Computed values

PBEsol run on wurtzite mercury selenide (P6_3mc, hexagonal) finished: lattice constant a = 4.346 Å, lattice constant c = 7.103 Å, density = 7.990 g/cm³, mean distance to the nearest neighbour = 2.660 Å, shortest distance between two atoms = 2.660 Å [measured: HgSe (sphalerite, F-43m): density = 8.25 g/cm³]
PBEsol run on ZnCuS2 (P3m1, trigonal), neutral interstitial Li atom, biaxial ε∥ = +2% on (0001), 36 atoms/cell finished: density of states within about 0.4 eV of the Fermi level = 0.453 states/eV per atom
SevenNet-0 (machine-learned potential) run on Sn2AuPd2Ag (P-3m1, trigonal) finished: energy of formation = -0.32 eV per atom
PBEsol+D3 run on Ga6Te2SSe3, sheet (remark: doubtful) finished: electron affinity = 3.91 eV
PBE run on chalcopyrite silver gallium sulfide finished: computed smallest direct gap = 0.931 eV [measured: band gap = 2.7 eV]
PBE run on NiCoFe2 (P4/mmm, tetragonal), (110) slab, film thickness 8.2 Å finished: surface energy = 1.91 J/m²
GFN1-xTB (tight binding) run on Al2Ga3In3N8 (Cm, monoclinic) finished: volume = 14.4 Å³ per atom
PBE run on Si3Ge2Sn (P3m1, trigonal), (11-20) slab, d_slab = 4.1 Å, hydrogen termination finished: ionization potential = 5.04 eV
r2SCAN run on VLi6Br8 (Fm-3m, cubic) finished: volume = 21.6 Å³ per atom
PBE run on wurtzite indium nitride, neutral N vacancy, supercell of 36 atoms finished: computed widest gap near the Fermi level = 0.814 eV, computed gap between filled and empty levels = 0.000 eV [measured: undoped InN (wurtzite, P63mc): band gap = 0.7 eV (298 K, approximate)]
PBE run on WTi3CN (Imm2, orthorhombic) finished: lattice constant a = 4.144 Å, lattice constant b = 4.284 Å, lattice constant c = 8.708 Å
PBE run on R-niobium pentoxide (C2/m, monoclinic), (100) slab, film thickness 13.0 Å finished: computed smallest direct gap = 2.267 eV [measured: bulk Nb2O5 (orthorhombic, Pbam): band gap = 3.5 eV]
PBE run on Al8CuCoRu2 (P4/mmm, tetragonal) finished: computed band gap = 0.00 eV
PET-OMat-S (machine-learned potential) run on AuCu4Al5 (Cm), (010) surface, 4.1 Å film finished: surface energy = 1.10 J/m²
PBE+D3(BJ) run on Ba2CuHgS4 (P4/mmm) (remark: doubtful) finished: density of states within about 0.4 eV of the Fermi level = 0.113 states/eV per atom
r2SCAN+rVV10 run on TiZr2HfN4 (P2/m, monoclinic), Mo replacing Zr (site 2 of 2), substituted fraction x = 1/8 finished: density of states within about 0.4 eV of the Fermi level = 0.344 states/eV per atom
GFN1-xTB (tight binding) run on ordered Ge0.2Si0.8C (R3m, rhombohedral) finished: volume = 11.5 Å³ per atom
PW91 run on ordered Ga0.5Al0.5P (P3m1, trigonal), neutral Al vacancy (site 2 of 3), 36-atom supercell, elemental reference states (remark: doubtful: it includes the strain energy of another functional's geometry) finished: defect formation energy = 4.83 eV
LDA run on PbSnCs2Cl3Br3 (Pm, monoclinic) finished: computed band gap = 1.28 eV
PBEsol run on MoB4 (Immm), (110) surface, 7.6 Å film finished: surface energy = 2.30 J/m²
LDA run on IrMn2Ge (F-43m, cubic), (110) slab, film thickness 6.2 Å (remark: doubtful) finished: density of states within about 0.2 eV of the Fermi level = 1.066 states/eV per atom, spin polarisation near the Fermi level = -2.89 %, largest spin moment on one atom = 3.188 μB
PBE run on AgSe (F-43m, cubic), (110) slab, film thickness 8.3 Å finished: density of states within about 0.2 eV of the Fermi level = 0.897 states/eV per atom
SevenNet-0 (machine-learned potential) run on AlInYN3 (Cm, monoclinic) finished: bulk modulus = 131 GPa
PBE run on CuCoV (Imm2, orthorhombic), (010) slab, film thickness 7.0 Å finished: density of states at the Fermi level = 1.301 states/eV per atom
PBEsol run on AlGa2As3 (Imm2, orthorhombic), (010) slab, film thickness 6.0 Å finished: electron affinity = 5.05 eV
rev-vdW-DF2 run on ZrSiC2 (P3m1, trigonal), (11-20) slab, film thickness 8.2 Å (remark: doubtful: the cells may differ in a second way, such as a distortion that only some of them made, so their differences needn't come from the stated change) finished: ionization potential = 3.81 eV
r2SCAN run on YSc2N3 (P2/m) finished: computed widest gap near the Fermi level = 0.394 eV, computed gap between filled and empty levels = 0.394 eV
PBE run on ordered In0.5Ga0.5Te (R-3m, rhombohedral), (11-20) slab, film thickness 4.2 Å finished: electron affinity = 4.69 eV
PBEsol run on GeSb2Se2Te2, neutral Sb vacancy (next to 6 Te) in a sheet, supercell of 28 atoms finished: height between the outermost atoms = 10.65 Å, mean outward shift of the defect site's first shell of neighbours = -0.137 Å, largest shift of a host atom = 0.507 Å
PBEsol run on GeSi2O6 (C222) (remark: doubtful: it includes the strain energy of another functional's geometry) finished: energy of formation = -2.46 eV per atom
PBEsol run on Sc4YN5 (C2/m, monoclinic), Sn replacing Sc (site 2 of 2), substituted fraction x = 1/12 finished: computed gap between filled and empty levels = 0.000 eV, computed widest gap near the Fermi level = 0.213 eV
LDA run on WNbO4 (P-6m2, hexagonal), Bi replacing Nb, substituted fraction x = 1/4 finished: density of states within about 0.4 eV of the Fermi level = 0.073 states/eV per atom